First-principles data

crystal; theory; remark; Eb of the adatom relative to the free atom (negative = bound) [eV]
B adatom on single-layer 1T-ZrS2; HSE06+D3(BJ)//r2SCAN+rVV10; "not checked against measurements; the program warned about an electronic state; may depend on the cell and k-mesh"; -3.545
isolated V adatom on siloxane-terminated α-quartz SiO2(0001); r2SCAN+rVV10; this method missed its lab check on metal adatoms; -0.377
a single Mo adatom on Al(111) with In in a quarter of its top layer; RPBE; "the same calculation in r2SCAN+rVV10 missed its lab check on metal adatoms; the adatom is metastable, as it's lower once it enters or rearranges the surface; functionals disagree on its spin; the added element's arrangement is assumed"; -3.496
isolated Sn atom adsorbed on diamond(111) capped by a full monolayer of H, one per top C atom; rev-vdW-DF2; the same calculation in r2SCAN+rVV10 missed its lab check on metal adatoms; -0.442
one adsorbed Pt atom on an Nb(110) substrate; r2SCAN+rVV10; this method missed its lab check on metal adatoms; -7.061
one adsorbed Sn atom on an Pd(111) substrate; RPBE; "the same calculation in r2SCAN+rVV10 missed its lab check on metal adatoms; the slab's magnetism may be an artefact"; -4.272
adsorbed Sb monomer on fully Cl-capped Si(111) (one Cl per topmost Si); PBEsol; "not checked against measurements; the adatom is metastable, as it's lower once it enters or rearranges the surface"; -0.062
one adsorbed P atom on an Au(100) substrate; r2SCAN+rVV10; not checked against measurements; -4.093
one adsorbed Fe atom on an Ru(10-10) substrate; r2SCAN+rVV10; "this method missed its lab check on metal adatoms; the slab's magnetism may be an artefact"; -4.773
one adsorbed Si atom on an Hf(0001) substrate; RPBE; "not checked against measurements; the slab's magnetism may be an artefact"; -4.640
single Ag atom adsorbed on Cu(110) at a biaxial strain of −1.5%; r2SCAN+rVV10; this method missed its lab check on metal adatoms; -3.028
individual Co ad-atom on Co(0001) whose topmost layer has one in four atoms replaced by Pt; RPBE; "the same calculation in r2SCAN+rVV10 missed its lab check on metal adatoms; the added element's arrangement is assumed"; -3.317
isolated Ag adatom on Rh(111) under 1.5% biaxial tensile strain; RPBE; the same calculation in r2SCAN+rVV10 missed its lab check on metal adatoms; -1.979
one adsorbed Pb atom on an Ni(111) substrate; RPBE; the same calculation in r2SCAN+rVV10 missed its lab check on metal adatoms; -3.418
single Co adatom on 3%-biaxially-tensile-strained monolayer WS2; rev-vdW-DF2; the same calculation in r2SCAN+rVV10 missed its lab check on metal adatoms; -2.603
a single Cu adatom on Ta(110) with Cr in a quarter of its top layer; RPBE; "the same calculation in r2SCAN+rVV10 missed its lab check on metal adatoms; the added element's arrangement is assumed"; -3.309
Ga adatom on bare TiN(100); r2SCAN+rVV10; "this method missed its lab check on metal adatoms; the program warned about an electronic state"; -2.348
a single Pd adatom on 4H-SiC(0001), with one H on each top Si atom; rev-vdW-DF2; the same calculation in r2SCAN+rVV10 missed its lab check on metal adatoms; -2.440
single adatom of Nb on a one-layer-thick WSe2 sheet; PBEsol; "the same calculation in r2SCAN+rVV10 missed its lab check on metal adatoms; a closer site of lower spin may have been missed; the adatom is metastable, as it's lower once it enters or rearranges the surface"; -2.249
single adatom of H on a one-layer-thick MoSe2 sheet; rev-vdW-DF2; not checked against measurements; -1.128
a single Co adatom on bare NiAl(110); r2SCAN+rVV10; this method missed its lab check on metal adatoms; -3.650
single Co adatom on Mo(110) with 0.25 ML Ir substituted into the top layer; r2SCAN+rVV10; "this method missed its lab check on metal adatoms; the added element's arrangement is assumed"; -4.347
single adatom of Pt on a one-layer-thick MoTe2 sheet; rev-vdW-DF2; the same calculation in r2SCAN+rVV10 missed its lab check on metal adatoms; -3.510
Na adatom on bare GaN(10-10); PBEsol; the same calculation in r2SCAN+rVV10 missed its lab check on metal adatoms; -1.589
W adatom on single-layer 1T-HfSe2; r2SCAN+rVV10; this method missed its lab check on metal adatoms; -4.053
one adsorbed Hf atom on an W(100) substrate; r2SCAN+rVV10; "this method missed its lab check on metal adatoms; the program warned about an electronic state; the slab's magnetism may be an artefact"; -7.181
Si adatom on bare GaAs(110); r2SCAN+rVV10; "not checked against measurements; the adatom is metastable, as it's lower once it enters or rearranges the surface"; -2.840
a single Cl adatom on Os(0001); PBEsol; not checked against measurements; -3.955
adsorbed Zn monomer on Ge(100)-(2×1) with one H at each end of every surface dimer; r2SCAN+rVV10; this method missed its lab check on metal adatoms; -0.300
Zr adatom on bare TaC(100); rev-vdW-DF2; the same calculation in r2SCAN+rVV10 missed its lab check on metal adatoms; -4.863
isolated Ni adatom on Ir(111) under 1.5% biaxial tensile strain; r2SCAN+rVV10; "this method missed its lab check on metal adatoms; the program warned about an electronic state; functionals disagree on its spin"; -4.152